Computed values

According to r2SCAN+rVV10, amorphous Ti62Hf24Lu14 oxide (remark: a learned potential made the glass; this method failed its lab check; its conductivities tend to be low) has a vibrational thermal conductivity at 600 K in the Allen–Feldman model of 1.16 W/m·K.
According to r2SCAN+rVV10, melt-quenched amorphous (TiO2)0.88(SrO)0.12 (remark: a learned potential made the glass; this method failed its lab check; its conductivities tend to be low) has a harmonic Allen-Feldman heat conductivity at 300 K of 1.11 W/m·K and a thermal diffusivity (300 K) of 0.429 mm²/s.